Ti3Pd7 (C2/m)
functional: r2SCAN
remark: the magnetic order is undecided
net magnetization: 0.00 μ_B/atom